Computed values

crystal	case	functional	remark	quadrupole coupling constant C_Q of ¹¹⁵In [MHz]	electric field gradient asymmetry parameter
amorphous In-Ga-Zn oxide (In:Ga:Zn = 10:1:1)	In atom (bonded to 5 O; 2.57 Å from the defect) at interstitial H (charge +1; as a hydroxyl; nearest metals In at 2.5 Å, In at 2.6 Å, Zn at 2.8 Å, In at 3.1 Å and Ga at 3.3 Å)	r2SCAN meta-GGA	such values missed their lab check, which had only other elements; a learned potential made the glass	-121	0.53